Computed values

DFT-r2SCAN predicts that the (011) surface of BaBeGeO4 in P21/c has a γ$_{surf}$ of 0.82 J m⁻².
r2SCAN+rVV10 predicts that the (110) surface of cubic InAl$_3$Sb$_4$ in P$\bar{4}$3m has a γ$_{surf}$ of 0.70 J m⁻².
DFT-r2SCAN gives the (111) surface of cubic NiZnSi in F$\bar{4}$3m (no spin) a γ$_{surf}$ of 1.36 J m⁻².
DFT-r2SCAN gives the (110) surface of monoclinic Mg$_3$B$_2$N$_4$ in P2/c a γ$_{surf}$ of 0.89 J m⁻².
DFT-r2SCAN predicts that the (321) surface of Ir4Zn3Ga in Im-3m has a γ$_{surf}$ of 2.22 J m⁻².
DFT-r2SCAN gives the (110) surface of Co2GaAl in Fm-3m a γ$_{surf}$ of 2.00 J m⁻².
DFT-r2SCAN gives the (10$\bar{1}$2) surface of hexagonal Ti$_2$BN in P6$_3$/mmc a γ$_{surf}$ of 2.60 J m⁻².
r2SCAN+rVV10 predicts that the (100) surface of monoclinic TeSe$_2$ in C2 has a γ$_{surf}$ of 0.20 J m⁻².
DFT-r2SCAN predicts that the (01$\bar{1}$5) surface of rhombohedral TiTa$_4$N$_3$ in R$\bar{3}$m has a γ$_{surf}$ of 2.15 J m⁻².
r2SCAN+rVV10 gives the (001) surface of tetragonal Ca$_4$As$_2$O in I$\bar{4}$2d a γ$_{surf}$ of 0.82 J m⁻².
r2SCAN+rVV10 gives the (001) surface of tetragonal KZr$_5$N$_5$ in P4/nmm a γ$_{surf}$ of 0.14 J m⁻².
r2SCAN+U predicts that the (100) surface of cubic Mn$_3$V$_2$O$_8$ in P4$_3$32 (remark: may be polar) has a γ$_{surf}$ of 0.91 J m⁻².
DFT-r2SCAN gives the (010) surface of orthorhombic ZnSiP$_2$ in Pca2$_1$ (another cut) a γ$_{surf}$ of 0.95 J m⁻².
DFT-r2SCAN gives the (310) surface of HP3-SiS$_2$ a γ$_{surf}$ of 0.69 J m⁻².
r2SCAN+rVV10 gives the (0001) surface of rhombohedral NaY$_2$Te$_4$ in R$\bar{3}$m a γ$_{surf}$ of 0.17 J m⁻².
DFT-r2SCAN predicts that the (110) surface of tetragonal Ta$_2$O$_5$ in I4/mmm has a γ$_{surf}$ of 0.55 J m⁻².
DFT-r2SCAN gives the (310) surface of cubic NaWO$_3$ in Im$\bar{3}$ a γ$_{surf}$ of 1.22 J m⁻².
r2SCAN+rVV10 gives the (11$\bar{2}$1) surface of hexagonal BeTe in P6$_3$mc (remark: may be polar) a γ$_{surf}$ of 0.73 J m⁻².
DFT-r2SCAN predicts that the (10$\bar{1}$7) surface of rhombohedral Ac$_2$SeS in R$\bar{3}$m has a γ$_{surf}$ of 0.76 J m⁻².
DFT-r2SCAN gives the (110) surface of orthorhombic AgCO$_3$ in Cmcm a γ$_{surf}$ of 0.17 J m⁻².
DFT-r2SCAN predicts that the (112) surface of TaP in I41md has a γ$_{surf}$ of 2.39 J m⁻².
DFT-r2SCAN gives the (0001) surface of Li4Ca4Si2S5 in P-3m1 a γ$_{surf}$ of 0.39 J m⁻².
DFT-r2SCAN predicts that the (11$\bar{1}$) surface of monoclinic Rb$_4$La$_4$Ta$_7$ReO$_{28}$ in Cm has a γ$_{surf}$ of 0.83 J m⁻².
DFT-r2SCAN gives the (110) surface of triclinic Rb$_{31}$BaLaTi$_7$O$_{32}$ in P1 a γ$_{surf}$ of 0.33 J m⁻².